Computed values

When WP2O8 (P-3m1) is calculated with r2SCAN+rVV10, the cohesive energy with spin-orbit coupling is 5.69 eV/atom. We ran r²SCAN on K2Os(OH)6 (P-1) and found that its cohesive energy with spin-orbit coupling is 3.95 eV/atom. When Ti3W(PO4)6 (R3) is calculated with r²SCAN, the cohesive energy with spin-orbit coupling is 5.88 eV/atom. When La2ZnPtO6 (C2/m) is calculated with r²SCAN, the cohesive energy with spin-orbit coupling is 5.59 eV/atom. When PtLi5O4 (P-1) is calculated with r²SCAN, the cohesive energy with spin-orbit coupling is 4.09 eV/atom. We ran r²SCAN on Hf(O2)(SO4) (Pnma) and found that its cohesive energy with spin-orbit coupling is 5.28 eV/atom. When C2H10N2S4W (P212121) is calculated with r2SCAN+rVV10, the cohesive energy with spin-orbit coupling is 3.96 eV/atom. When C28H20Cl2F10P2Pt (P-1) is calculated with r2SCAN+rVV10, the cohesive energy with spin-orbit coupling is 4.96 eV/atom. We ran r²SCAN on LaWBO6 (P21) and found that its cohesive energy with spin-orbit coupling is 6.76 eV/atom. We ran r²SCAN on IrNaK2F6 (I4/m) and found that its cohesive energy with spin-orbit coupling is 3.99 eV/atom. When Al2Ir3La5 (I213) is calculated with r²SCAN, the cohesive energy with spin-orbit coupling is 5.32 eV/atom. When IrMnLiH6 (F-43m) is calculated with r²SCAN, the cohesive energy with spin-orbit coupling is 3.14 eV/atom. We ran r2SCAN+rVV10 on K3HfS3 (C2/m) and found that its cohesive energy with spin-orbit coupling is 4.11 eV/atom. When WZrK2N4 (I-4) is calculated with r²SCAN, the cohesive energy with spin-orbit coupling is 5.24 eV/atom. We ran r²SCAN on IrNaF6 (C2/m) and found that its cohesive energy with spin-orbit coupling is 3.69 eV/atom. When C12H12Cl2N2Pt (C2/c) is calculated with r2SCAN+rVV10, the cohesive energy with spin-orbit coupling is 4.91 eV/atom. When OsLiRb3O4 (C2/c) is calculated with r²SCAN, the cohesive energy with spin-orbit coupling is 4.10 eV/atom. We ran r²SCAN on CuIrS2 (R-3m) and found that its cohesive energy with spin-orbit coupling is 4.42 eV/atom. When HfKRb2OF5 (I4mm) is calculated with r²SCAN, the cohesive energy with spin-orbit coupling is 4.92 eV/atom. We ran r2SCAN+rVV10 on osmium tetroxide (I-42m) and found that its cohesive energy with spin-orbit coupling is 4.95 eV/atom. When aluminum tantalate (I41/a) is calculated with r²SCAN, the cohesive energy with spin-orbit coupling is 6.89 eV/atom. We ran r2SCAN+rVV10 on VPt2S6 (P-1) and found that its cohesive energy with spin-orbit coupling is 4.41 eV/atom. When Li6Ir2O7 (P-1) is calculated with r²SCAN, the cohesive energy with spin-orbit coupling is 4.42 eV/atom. We ran r²SCAN on WTi2CaO8 (C2/m) and found that its cohesive energy with spin-orbit coupling is 6.45 eV/atom.